DFT results

r2SCAN+rVV10 gives monoclinic (P21/c) ZrO2 with Ge on 6.25% of the cation sites (clamped to the polar phase's (001) plane at 0% biaxial strain, in its own lowest orientation, one quasi-random Zr30Ge2O64 cell) (remark: not checked against measurements) a relative energy with respect to the ferroelectric Pca2_1 film of -10.5 meV per formula unit.